Calculated properties

thermal ALD of CoSi2 on Si-terminated CoSi2(111) from CoCp(CO)2, then SiH4, doses: 10 Pa for 2 s then 100 Pa for 10 s, with 5 s purges by a mean-field microkinetic model on optB88-vdW//rev-vdW-DF2 (worse than guessing on published processes) (remark: this model missed its lab check; growth from the precursor alone may be false; the model has no sink for the precursor's carbon, so any that stays limits growth; no growth of CoSi2, with solid C favoured; that may be false, as this functional puts deposition too far uphill) => net Co loading per cycle at T = 400 °C 0.032 atoms/nm², net Si loading per cycle at T = 400 °C 0.064 atoms/nm²
thermal ALD of Co on Co(0001) from Co(tmeda)Cl2, then O2, then CH3OH, doses: 10 Pa for 2 s then 100 Pa for 10 s then 100 Pa for 10 s, with 5 s purges, tmeda: tetramethylethylenediamine by a mean-field microkinetic model on RPBE//rev-vdW-DF2 (worse than guessing on published processes) (remark: this model missed its lab check; the model has no sink for the precursor's carbon, so any that stays limits growth; no growth of Co, with solid Co3O4 favoured; that may be false, as this functional puts deposition too far uphill) => net Co loading per cycle at T = 100 °C 0.00 atoms/nm², net Co loading per cycle at T = 200 °C 0.00 atoms/nm², net Co loading per cycle at T = 300 °C 0.00 atoms/nm², net Co loading per cycle at T = 400 °C 0.00 atoms/nm²
thermal ALD of CoSi on Co/Si-terminated CoSi(100) from Co(iPr-amd)2, then SiH$_3$CH$_3$, doses: 10 Pa for 2 s then 100 Pa for 10 s, with 5 s purges, iPr-amd: N,N'-diisopropylacetamidinate by a mean-field microkinetic model on optB88-vdW//rev-vdW-DF2 (worse than guessing on published processes) (remark: this model missed its lab check; growth from the precursor alone may be false; the precursor already loosens a ligand as it lands; the model has no sink for the precursor's carbon, so any that stays limits growth; self-limited growth, off the film's composition, with solid Si3N4 favoured) => net Co loading per cycle at T = 300 °C 1.2 atoms/nm², net Si loading per cycle at T = 300 °C 2.3 atoms/nm²